tungsten disilicide (space group I4/mmm, tetragonal), C11b, (100) biaxial tension, in-plane ε1 = ε2, out-of-plane σ3 = 0; r2SCAN; elastic strain energy per atom under a biaxial strain of 0.8% 3.0 meV per atom; elastic strain energy per atom under a biaxial strain of 2% 18.1 meV per atom; elastic strain energy per atom under a biaxial strain of 4% 68.1 meV per atom; elastic strain energy per atom under a biaxial strain of 6% 143.8 meV per atom; elastic strain energy per atom under a biaxial strain of 8% 238.4 meV per atom
titanium mononitride (space group Fm-3m, cubic), compression ∥ [100], all other σij = 0; r2SCAN; strain energy at 0.8% compressive strain 1.1 meV per atom; strain energy at 2% compressive strain 7.3 meV per atom; strain energy at 4% compressive strain 31.6 meV per atom; strain energy at 6% compressive strain 77.4 meV per atom; strain energy at 8% compressive strain 149.7 meV per atom; strain energy at 10% compressive strain 254.7 meV per atom
carbon (space group Fd-3m, cubic), shear plane (001), shear direction [100], remaining stresses zero; r2SCAN; stored elastic energy under 1.4% shear deformation 2.0 meV per atom; stored elastic energy under 3.5% shear deformation 12.7 meV per atom; stored elastic energy under 7% shear deformation 50.4 meV per atom; stored elastic energy under 10.5% shear deformation 112.2 meV per atom; stored elastic energy under 14% shear deformation 196.8 meV per atom; stored elastic energy under 17.5% shear deformation 301.7 meV per atom
silicon (space group Fd-3m, cubic), stretched equally in all directions within (111), thickness unconstrained; r2SCAN; elastic strain energy per atom under a biaxial strain of 12% 323.5 meV per atom; elastic strain energy per atom under a biaxial strain of 14% 418.4 meV per atom; elastic strain energy per atom under a biaxial strain of 16% 518.8 meV per atom; elastic strain energy per atom under a biaxial strain of 18% 623.0 meV per atom; elastic strain energy per atom under a biaxial strain of 20% 729.1 meV per atom; elastic strain energy per atom under a biaxial strain of 22% 835.8 meV per atom
MoSi2 (space group I4/mmm), C11b structure, in tension along [110], other stresses relaxed; r2SCAN; strain energy at 1% tensile strain 1.8 meV per atom; strain energy at 2.5% tensile strain 11.0 meV per atom; strain energy at 5% tensile strain 41.4 meV per atom; strain energy at 7.5% tensile strain 87.6 meV per atom; strain energy at 10% tensile strain 145.8 meV per atom
tantalum metal (space group Im-3m, cubic), shear plane (110), shear direction [1-10], remaining stresses zero; r2SCAN; stored elastic energy under 1.4% shear deformation 0.5 meV per atom; stored elastic energy under 3.5% shear deformation 3.5 meV per atom; stored elastic energy under 7% shear deformation 14.4 meV per atom; stored elastic energy under 8.8% shear deformation 22.3 meV per atom; stored elastic energy under 9.6% shear deformation 26.8 meV per atom; stored elastic energy under 10.5% shear deformation 31.5 meV per atom
aluminum nitride (space group P63mc, hexagonal), ordered alloy with boron at a site fraction x = 1/4 on the aluminum sublattice, WZ structure, P3m1 Al3BN4 cell, charge state q = 0, B substituted on whole (0001) planes, tension ∥ [0001], other σij = 0; r2SCAN; strain energy at 1% tensile strain 1.3 meV per atom; strain energy at 2.5% tensile strain 8.5 meV per atom; strain energy at 5% tensile strain 33.8 meV per atom; strain energy at 7.5% tensile strain 74.7 meV per atom; strain energy at 10% tensile strain 129.3 meV per atom; strain energy at 12.5% tensile strain 194.3 meV per atom
silicon carbide (space group P63mc, hexagonal), polytype 4H, laterally constrained uniaxial deformation normal to (11-20); r2SCAN; strain energy at 1.2% tensile strain 2.3 meV per atom; strain energy at 3% tensile strain 14.4 meV per atom; strain energy at 6% tensile strain 54.4 meV per atom; strain energy at 9% tensile strain 115.7 meV per atom; strain energy at 12% tensile strain 194.0 meV per atom; strain energy at 15% tensile strain 285.4 meV per atom
boron arsenide (space group F-43m, cubic), tensile axis ∥ [110], all other σij = 0; r2SCAN; strain energy at 15% tensile strain 217.9 meV per atom; strain energy at 17.5% tensile strain 279.7 meV per atom; strain energy at 20% tensile strain 344.4 meV per atom; strain energy at 22.5% tensile strain 410.8 meV per atom; strain energy at 25% tensile strain 477.6 meV per atom; strain energy at 27.5% tensile strain 543.2 meV per atom
titanium disilicide (space group Fddd, orthorhombic), structure type C54, axis convention c > a > b, shear plane (001), shear direction [110], other σij = 0; r2SCAN; stored elastic energy under 21% shear deformation 164.1 meV per atom; stored elastic energy under 23.6% shear deformation 201.9 meV per atom; stored elastic energy under 24.5% shear deformation 215.5 meV per atom; stored elastic energy under 25.4% shear deformation 228.5 meV per atom; stored elastic energy under 26.2% shear deformation 241.0 meV per atom; stored elastic energy under 28% shear deformation 263.8 meV per atom
tantalum mononitride (space group Fm-3m, cubic), tensile axis ∥ [111], all other σij = 0; r2SCAN (remark: in r2SCAN the structure is unstable, or nearly so, even before it's strained); strain energy at 15% tensile strain 83.5 meV per atom; strain energy at 17.5% tensile strain 116.1 meV per atom; strain energy at 20% tensile strain 160.1 meV per atom; strain energy at 22.5% tensile strain 216.7 meV per atom; strain energy at 25% tensile strain 286.3 meV per atom; strain energy at 27.5% tensile strain 368.5 meV per atom
nickel monosilicide (space group Pnma, orthorhombic), MnP structure with b < a < c, under (010) biaxial tension, equal in-plane strains, zero out-of-plane normal stress; r2SCAN; elastic strain energy per atom under a biaxial strain of 16% 197.9 meV per atom; elastic strain energy per atom under a biaxial strain of 17% 227.3 meV per atom; elastic strain energy per atom under a biaxial strain of 17.6% 244.6 meV per atom; elastic strain energy per atom under a biaxial strain of 18% 257.6 meV per atom; elastic strain energy per atom under a biaxial strain of 18.5% 272.6 meV per atom; elastic strain energy per atom under a biaxial strain of 19% 286.5 meV per atom
SiO2 (space group P3121), α-quartz structure, in biaxial tension in (0001), equal strains in the plane, free along its normal; r2SCAN; elastic strain energy per atom under a biaxial strain of 26% 589.0 meV per atom; elastic strain energy per atom under a biaxial strain of 28% 686.9 meV per atom; elastic strain energy per atom under a biaxial strain of 30% 794.1 meV per atom; elastic strain energy per atom under a biaxial strain of 32% 910.7 meV per atom
cadmium telluride (space group F-43m, cubic), tensile axis ∥ [100], all other σij = 0; r2SCAN (remark: past the first instability in r2SCAN); strain energy at 47.5% tensile strain 677.4 meV per atom
tantalum trialuminide (space group I4/mmm, tetragonal), D022 structure, in tension along [001], other stresses relaxed; r2SCAN (remark: past the first instability in r2SCAN); strain energy at 17.5% tensile strain 313.6 meV per atom; strain energy at 20% tensile strain 388.6 meV per atom; strain energy at 22.5% tensile strain 465.7 meV per atom; strain energy at 25% tensile strain 543.7 meV per atom; strain energy at 27.5% tensile strain 621.5 meV per atom; strain energy at 30% tensile strain 698.0 meV per atom
gallia (space group C2/m, monoclinic), monoclinic β-gallia structure, b < c < a, β = 104°, isotropic in-plane tensile strain in (001), stress-free along the normal; r2SCAN (remark: past the first instability in r2SCAN); elastic strain energy per atom under a biaxial strain of 6% 80.2 meV per atom; elastic strain energy per atom under a biaxial strain of 8% 139.4 meV per atom; elastic strain energy per atom under a biaxial strain of 10% 211.2 meV per atom; elastic strain energy per atom under a biaxial strain of 11% 249.8 meV per atom; elastic strain energy per atom under a biaxial strain of 12% 286.7 meV per atom
gallium(III) nitride (space group P63mc, hexagonal), ordered alloy with scandium at a site fraction x = 1/6 on the gallium sublattice, wurtzite, charge-neutral Ga5ScN6 supercell, space group P31m, uniaxial tension along [0001], other stress components relaxed; r2SCAN; strain energy at 1% tensile strain 1.0 meV per atom; strain energy at 2.5% tensile strain 6.2 meV per atom; strain energy at 5% tensile strain 24.5 meV per atom; strain energy at 7.5% tensile strain 54.7 meV per atom; strain energy at 10% tensile strain 95.4 meV per atom; strain energy at 12.5% tensile strain 144.2 meV per atom
indium(III) phosphide (space group F-43m, cubic), uniaxial deformation normal to the (111) planes, Poisson effect suppressed; r2SCAN; strain energy at 18% tensile strain 239.1 meV per atom
germanium (space group Fd-3m, cubic), tensile axis ∥ [110], all other σij = 0; r2SCAN; strain energy at 30% tensile strain 401.7 meV per atom
hafnium dioxide (space group P21/c, monoclinic), baddeleyite, a < b < c, β = 100°, uniaxial tensile stress along [101]; r2SCAN; strain energy at 6.2% tensile strain 27.2 meV per atom; strain energy at 7.5% tensile strain 34.5 meV per atom
nickel monoaluminide (space group Pm-3m, cubic), uniaxial deformation normal to the (100) planes, Poisson effect suppressed; r2SCAN (remark: run without spin, though a magnetic state lies lower at the highest stress; past the first instability in r2SCAN); strain energy at 57% tensile strain 1077.6 meV per atom; strain energy at 60% tensile strain 1155.3 meV per atom; strain energy at 63% tensile strain 1232.8 meV per atom; strain energy at 66% tensile strain 1309.5 meV per atom